Crystal, Space group, Method, Result, experimental value
Rh2FeAl, No. 123, r2SCAN meta-GGA, crystal density 9.06 g/cm³; energy above the convex hull of competing phases 8 meV atom⁻¹; cohesive energy 5.50 eV/atom; DOS at the Fermi level 0.27 per eV per atom, -
Fe21Ga7O40, No. 5, r²SCAN+U, crystal density 5.20 g/cm³; energy above the convex hull of competing phases 32 meV atom⁻¹, -
MgCoGe, No. 62, r2SCAN meta-GGA, crystal density 5.84 g/cm³; cohesive energy 3.63 eV/atom; DOS at the Fermi level 0.367 per eV per atom, -
Y2BeO4, No. 139, r2SCAN meta-GGA, crystal density 5.75 g/cm³; energy above the convex hull of competing phases 164 meV atom⁻¹; cohesive energy 6.80 eV/atom, -
Mn7Ga3Al2, No. 123, r2SCAN meta-GGA, crystal density 6.42 g/cm³; energy above the convex hull of competing phases 22 meV atom⁻¹; cohesive energy 3.42 eV/atom; DOS at the Fermi level 0.55 per eV per atom, -
IrP2O5, No. 1, r²SCAN+rVV10, crystal density 5.73 g/cm³; energy above the convex hull of competing phases 92 meV atom⁻¹; cohesive energy 5.42 eV/atom; DOS at the Fermi level 0.11 per eV per atom, -
WReSi, No. 62, r2SCAN meta-GGA, crystal density 15.30 g/cm³; cohesive energy 6.75 eV/atom; DOS at the Fermi level 0.645 per eV per atom, -
HfZn3, No. 74, r2SCAN meta-GGA, crystal density 9.73 g/cm³; energy above the convex hull of competing phases 26 meV atom⁻¹; cohesive energy 2.91 eV/atom; DOS at the Fermi level 0.53 per eV per atom, -
BaAl2O3(TeO3), No. 2, r2SCAN meta-GGA, crystal density 4.82 g/cm³; energy above the convex hull of competing phases 69 meV atom⁻¹; cohesive energy 5.49 eV/atom, -
Rh2Al2Bi, No. 11, r²SCAN+rVV10, crystal density 8.93 g/cm³; energy above the convex hull of competing phases 37 meV atom⁻¹; cohesive energy 5.22 eV/atom; DOS at the Fermi level 0.25 per eV per atom, -
CsBi5Fe6O17, No. 5, r²SCAN+rVV10, crystal density 6.28 g/cm³; energy above the convex hull of competing phases 143 meV atom⁻¹; cohesive energy 4.59 eV/atom, -
lithium iron(III) pyrophosphate (LiFeP2O7), No. 4, r²SCAN+U, crystal density 3.05 g/cm³; energy above the convex hull of competing phases -26 meV atom⁻¹, -
Mo4RuB4, C2/m, r2SCAN meta-GGA, crystal density 9.05 g/cm³; cohesive energy 6.38 eV/atom; DOS at the Fermi level 0.496 per eV per atom, -
CsPbVSe4, No. 19, r²SCAN+rVV10, crystal density 5.34 g/cm³; energy above the convex hull of competing phases 23 meV atom⁻¹; cohesive energy 3.71 eV/atom, -
CoCrZrO5, No. 9, r²SCAN+U, crystal density 5.33 g/cm³, -
tritin tetroxide (Sn3O4), No. 14, r²SCAN+U+rVV10, crystal density 6.18 g/cm³, -
MgPdV2O6, C2/m, r²SCAN+U, crystal density 3.97 g/cm³; energy above the convex hull of competing phases 146 meV atom⁻¹, -
BaCo2NbN3, No. 11, r2SCAN meta-GGA, crystal density 6.60 g/cm³; energy above the convex hull of competing phases 104 meV atom⁻¹; cohesive energy 5.27 eV/atom; DOS at the Fermi level 0.27 per eV per atom, -
Cr3O5, C2/c, r²SCAN+U, crystal density 4.96 g/cm³; DOS at the Fermi level 0.139 per eV per atom, -
B1 barium sulfide, -, SCAN, crystal density 4.26 g/cm³, density 4.36 g/cm³
Sc16IrZnGa6Al8, No. 225, r2SCAN meta-GGA, crystal density 4.47 g/cm³; energy above the convex hull of competing phases 71 meV atom⁻¹; cohesive energy 4.27 eV/atom; DOS at the Fermi level 0.41 per eV per atom, -
LaIrSi, No. 198, revTPSS, crystal density 9.23 g/cm³; DOS at the Fermi level 0.31 per eV per atom, -
Ta3CoB4, No. 12, r2SCAN meta-GGA, crystal density 12.95 g/cm³; energy above the convex hull of competing phases 18 meV atom⁻¹; cohesive energy 7.41 eV/atom; DOS at the Fermi level 0.31 per eV per atom, -
Sb2SiS5, No. 15, r²SCAN+rVV10, crystal density 3.56 g/cm³; energy above the convex hull of competing phases 64 meV atom⁻¹; cohesive energy 3.64 eV/atom, -